Simulation summary

TlPaS₃ [R3̄] | r²SCAN+rVV10 | 6s orbital population per Tl atom (occupied states): 1.9 | barycentre of the filled part of the Tl 6s band referenced to the valence band edge E_v: -4.13 eV | 6p orbital population per Tl atom (occupied states): 0.8 | 6d orbital population per Pa atom (occupied states): 2.7 | 5f orbital population per Pa atom (occupied states): 1.6 | barycentre of the filled part of the Pa 5f band referenced to the valence band edge E_v: -1.74 eV
Cs₂LiVO₄ [Cmc2₁] | r²SCAN | 5p orbital population per Cs atom (occupied states): 5.9 | barycentre of the filled part of the Cs 5p band referenced to the valence band edge E_v: -6.56 eV | 3d orbital population per V atom (occupied states): 3.0 | barycentre of the filled part of the V 3d band referenced to the valence band edge E_v: -2.44 eV | 2p orbital population per O atom (occupied states): 5.0 | barycentre of the filled part of the O 2p band referenced to the valence band edge E_v: -1.39 eV
Rb₆O(AsO₄)Cl [F4̄3m] | r²SCAN+rVV10 | 4p orbital population per Rb atom (occupied states): 6.0 | barycentre of the filled part of the Rb 4p band referenced to the valence band edge E_v: -10.78 eV | 4s orbital population per As atom (occupied states): 0.5 | barycentre of the filled part of the As 4s band referenced to the valence band edge E_v: -8.50 eV | 4p orbital population per As atom (occupied states): 1.2 | barycentre of the filled part of the As 4p band referenced to the valence band edge E_v: -5.09 eV
RbAgBe₂F₆ [C2/c] | r²SCAN | 4p orbital population per Rb atom (occupied states): 5.9 | barycentre of the filled part of the Rb 4p band referenced to the valence band edge E_v: -8.55 eV | 4d orbital population per Ag atom (occupied states): 10 | barycentre of the filled part of the Ag 4d band referenced to the valence band edge E_v: -0.60 eV | 2p orbital population per F atom (occupied states): 5.7 | barycentre of the filled part of the F 2p band referenced to the valence band edge E_v: -3.80 eV